DFT results

crystal, method, remark, result
surface step BHOC(CH3)(CHC(CH3)(O))* → BOC(CH3)(CHC(CH3)(O))* + H* on the Ru(10-15) surface, harmonic transition-state theory on optB88-vdW//rev-vdW-DF2, the same calculation in rev-vdW-DF2 missed its lab check on barriers, "log10 of the forward rate constant in s⁻¹ (200 °C) 12.9; log10 of the forward rate constant in s⁻¹ (300 °C) 12.9; log10 of the forward rate constant in s⁻¹ (400 °C) 12.9; log10 of the backward rate constant in s⁻¹ (300 °C, per site at unit coverages) 8.1"
the reaction MoHI3* → MoI3* + H* on Mo(110), harmonic transition-state theory on RPBE//rev-vdW-DF2, -, log10 of the forward rate constant in s⁻¹ (200 °C) 10.1; log10 of the forward rate constant in s⁻¹ (300 °C) 10.7; log10 of the forward rate constant in s⁻¹ (400 °C) 11.1